Calculated properties

compound; space group; method; electrons per atom (filled shells, V 3d); band centre from the Fermi level (filled shells, V 3d) [eV]; electrons per atom (filled shells, Mo 4d); band centre from the Fermi level (filled shells, Mo 4d) [eV]; electrons per atom (filled shells, B 2p); band centre from the Fermi level (filled shells, B 2p) [eV]
B4MoV; Immm; r²SCAN; 3.9; -3.29; 5.1; -4.60; 2.5; -6.58